With Boltzmann equation in r2SCAN+U, we obtain for Mg2NiTa2O8 [C2/c] an off-diagonal share of the phonon thermal conductivity at room temperature in an r2SCAN+U BTE calculation of 10.00 % and an average phonon linewidth-to-frequency ratio at room temperature from the Boltzmann transport equation with r2SCAN+U of 1.60 %.
Calculations on Y4Al2O [I4/mmm] with DFT (PBEsol) yield a ρel-ph (T = 300 K, lowest-resistivity direction) of 78.81 μΩ-cm, a ratio of the resistivity along the least conductive direction to that along the most conductive of 1.18, a resistivity due to phonon scattering at 77 K, calculated with Ziman's formula of 15.20 μΩ-cm, a phonon-limited temperature coefficient of resistivity α (300 K) of 0.359 % per K, a τ_Drude(300 K) of 11.8 fs and a Drude plasma frequency ωp from PBEsol of 2.17 eV.
With r2SCAN meta-GGA, we obtain for Zr6AgIn [Pm-3] an electron-phonon resistivity at 300 K of 50.0 μΩ-cm.
Calculations on Ta2Ni3S8 [Pbam] with r2SCAN+rVV10 yield a K0 of 41 GPa.
Calculations on BaSn3S4 [Pm] with derived from AMSET without the carriers' screening of phonons (r2SCAN's bands fitted to HSE06's, with spin-orbit coupling), and from the phonons' Boltzmann equation (r2SCAN+rVV10) yield a maximum p-type thermoelectric figure of merit at 600 K (κL scaled from 300 K) of 0.372.
With Boltzmann equation in the hybrid HSE06, we obtain for MgCd2O3 [Cmc21] (temperature: 300) a HSE06-BTE ⟨κl⟩ at room temperature of 11.07 W m-1 K-1, a lattice thermal conductivity along the least conductive direction at room temperature (BTE, HSE06) of 9.08 W m-1 K-1, a lattice thermal conductivity anisotropy ratio κ_max/κ_min at room temperature (BTE, HSE06) of 1.46, an average phonon linewidth as a percentage of frequency at room temperature from a BTE calculation at the HSE06 level of 1.21 % and a wave-like tunneling fraction of κL at room temperature from the Boltzmann transport equation with HSE06 of 1.43 %.
With r2SCAN+rVV10, we obtain for IrTe6I3 [R-3c] a lattice thermal conductivity along the most conductive direction at room temperature (BTE, r2SCAN) of 1.95 W m-1 K-1.
With r2SCAN meta-GGA, we obtain for Ti5O2 [C2/m] a ΔHf of -1.71 eV atom⁻¹.